Calculated properties

Crystal  Space group  Method  Compression modulus [GPa]
Zr₈FeNi₃  P422  EAM (force field)  124
Y₂CuGa₃  Cm  GGA-PBEsol  86
W₂SnMoS₈  P3m1  rVV10  54
Zr₂Ag₃Ge  Pmm2  MACE-MPA-0 (machine-learned potential)  98